Computed values

[DFT-r2SCAN] LiCdInSe3 (space group Cm) (remark: doubtful): hole mass (harmonic mean over directions) = 0.463 m_e
[DFT (LDA)] Ag3PS3 (space group R3c): hole mass (harmonic mean over directions) = 0.581 m_e
[DFT-PBEsol] RbAgF2 (space group R-3m) (remark: doubtful): hole mass (harmonic mean over directions) = 4.286 m_e
[HISS] Sc2Te3 (space group R-3c): hole mass (harmonic mean over directions) = 0.197 m_e
[r2SCAN-L] Rb2NaIrCl6 (space group P-3m1): hole mass (harmonic mean over directions) = 3.500 m_e
[rVV10] GaSF (space group Pnnm), nanosheet, 3-layer stack (remark: doubtful): hole mass (harmonic mean over directions) = 3.759 m_e
[r2SCAN+D4] AuAlClBr3 (space group P1): hole mass (harmonic mean over directions) = 0.977 m_e
[r2SCAN+D3(BJ)] Mg3Sn5O8 (space group Cmm2), sheet, 1 layer: hole mass (harmonic mean over directions) = 2.800 m_e
[r2SCAN+D3(BJ)] ScBiSb2Se6 (space group Cm), nanosheet, 2-layer stack: hole mass (harmonic mean over directions) = 0.940 m_e
[DFT-PBEsol] FrAgSnCl6 (space group P312) (remark: doubtful): hole mass (harmonic mean over directions) = 6.296 m_e
[DFT-r2SCAN] Cs2PtIClBr2 (space group Pm) (remark: doubtful): hole mass (harmonic mean over directions) = 3.021 m_e
[DFT-r2SCAN] T-YTaO4 (space group I41/a) (remark: doubtful): hole mass (harmonic mean over directions) = 2.090 m_e